First-principles data

V3S5Se (P3m1)
functional: HSE06+D3(BJ)
energy of formation: -1.09 eV/atom

RbPS2 (Cc)
functional: MS2
remark: doubtful: it includes the strain energy of another functional's geometry
energy of formation: -0.71 eV/atom

ZnZrO3 (Pnma)
functional: GGA-PBEsol
energy of formation: -2.56 eV/atom

In4As3P (Cm)
functional: r²SCAN
energy of formation: -0.38 eV/atom

chalcopyrite CdSiAs2
functional: LDA
energy of formation: -0.09 eV/atom
experiment: formation enthalpy -74.5 kJ/mol

Cs2CaMgAs2 (P-4m2)
functional: PET-OMat-S (machine-learned potential)
energy of formation: -0.75 eV/atom

Hf2ZrS6 (Cm)
functional: r²SCAN
energy of formation: -1.77 eV/atom

VRuSi (I4mm)
functional: TM
energy of formation: -0.58 eV/atom

CTi2 (P-3m1)
functional: GGA-PBEsol
energy of formation: -0.67 eV/atom

SrPbC4N4S4 (C2)
functional: GGA-PBEsol
energy of formation: -0.17 eV/atom

ZnN6 (C2)
functional: optB88-vdW
remark: doubtful: it includes the strain energy of another functional's geometry
energy of formation: 0.28 eV/atom
experiment: ZnN6 (phase not stated): formation enthalpy 52 kcal/mol (298.15 K)

CsKGa2Pb2 (P4mm)
functional: SevenNet-0 (machine-learned potential)
energy of formation: -0.20 eV/atom